DFT results

* Y+W co-substituted HfO2 with the tetragonal P42/nmc structure (cation-site fractions: 6.25% Y, 3.12% W), cell and ions relaxed to zero stress, single Hf29Y2WO64 SQS cell: PBEsol (remark: the same calculation in r2SCAN+rVV10 missed its lab check; the tetragonal cell has distorted in this method) energy relative to the polar Pca21 phase 36.5 meV per formula unit
* monoclinic P21/c Hf0.75Zr0.25O2 doped with 6.25% Ti on the cation sites, cell and ions relaxed to zero stress, single Hf23Zr7Ti2O64 SQS cell: r2SCAN (remark: not checked against measurements) energy relative to the polar Pca21 phase -62.6 meV per formula unit